1. hexagonal Mg₂Ir₃As (space group #194): DFT-PBEsol volume 15.8 Å³/atom
2. rhombohedral NaLiSc₂O₄ (space group #166): DFT-HSE06 computed least direct gap 6.52 eV
3. cubic LiMgPtSi (space group #216), element: Pt: PBEsol, harmonic root-mean-square displacement of Pt along one axis at 298 K by PBEsol 0.097 Å
4. behierite (tantalum borate): DD-r2SCANH with spin-orbit coupling computed band gap 5.96 eV
5. monoclinic Li₂BeH₄ (lithium tetrahydroberyllate) (space group #7): r2SCAN, for one domain at 0 K size of the longitudinal piezoelectric coefficient d along c 28.2 pC/N
6. orthorhombic CsNiTlAs₂ (space group #63): DFT-HSE06 computed least direct gap 1.16 eV
7. tetragonal CuAuAl₄ (space group #141): r2SCAN, from the optical spectrum plasma energy of the free electrons 7.23 eV
8. cubic Tl₃CuI₄ (space group #217): r2SCAN+rVV10 net magnetic moment 0.00 μB/atom
9. Pd2In3 (space group P-3m1), wavelength: 633, thickness: 10: DFT-PBEsol yellowness b* 2, chroma C* 2, share of sunlight that a flat surface absorbs 39 %, transmittance of daylight through a film 10 nm thick 23 %, width of the hyperbolic range of photon energy 0.00 eV, contrast of the reflectance between polarisations at 633 nm 3 points
10. orthorhombic Na₄In₂H (space group #65): r2SCAN+rVV10 formation energy -0.18 eV/atom
11. hexagonal Y₂TlC (space group #194): r2SCAN+rVV10 width of the hyperbolic range of photon energy 0.30 eV, chroma C* 9, lightness L* 73, redness a* 1, yellowness b* 9, least plasma energy over polarisations 0.76 eV
12. rhombohedral KBa₂NH₂ (space group #166): r2SCAN+rVV10 formation energy -0.59 eV/atom
13. HfSe2S (space group P21/m): HSE06+D3 net magnetic moment 0.00 μB/atom
14. Sr2SiAs2F2 (space group P-4m2): r2SCAN+rVV10 net magnetic moment 0.00 μB/atom
15. hexagonal Cs₂Nb₃Sn₅I (space group #187): r2SCAN, from the Fermi surface mean plasma frequency 3.19 eV
16. MgCuIn (space group Pnma): DFT (LDA) formation energy -0.11 eV/atom
17. Ti3Mo3Ir2 (space group R32): DFT (LDA) net magnetic moment 0.00 μB/atom
18. trigonal SrAs₂O₆ (space group #162): the Bethe-Salpeter equation (on r2SCAN's bands, from G0W0's gap) computed photon energy of the first bright exciton (counted from G0W0's gap) 6.17 eV
19. tetragonal SrPt₃Sb (space group #99): DFT-PBE formation energy -0.63 eV/atom
20. trigonal SnSb (tin antimonide) (space group #164): r2SCAN+rVV10 formation energy 0.00 eV/atom
21. C14 zirconium dialuminide, wavelength: 250, thickness: 10: PBE, from the optical spectrum plasma energy of the free electrons 2.20 eV
22. orthorhombic LuFeB₂ (space group #62): r2SCAN, from the Fermi surface mean plasma frequency 0.93 eV
23. RbVTeO6 (space group P41): DFT-r2SCAN volume 14.0 Å³/atom
24. orthorhombic Ba₂PN₃ (space group #63): PBE0 band gap by PBE0 3.32 eV